Task: estimate the DFT (r2SCAN) result for PdIn5 in No. 123.
Answer: V/N 25.1 Å³ per atom

Task: estimate the r2SCAN-L result for Hf3Nb3Ir2 in No. 25.
Answer: V/N 18.1 Å³ per atom

Q: What does mBJ give for Cd4Se3Te in Cm (+2.4% biaxial strain in the (100) plane)?
A: The hole effective mass (harmonic mean over directions) is 0.428 m₀.

Task: estimate the DFT (PBEsol) result for MgAl2Se2S2 in No. 5.
Answer: computed band gap Eg 2.45 eV